Simulation summary

- Co$_{4}$CO (space group Fdd2): r2SCAN meta-GGA net magnetic moment μ 1.00 Bohr magnetons per atom
- Mg2Al2FeS6 (space group C2/m): BEEF-vdW (remark: doubtful: the cell isn't fully relaxed) net magnetic moment μ 0.36 Bohr magnetons per atom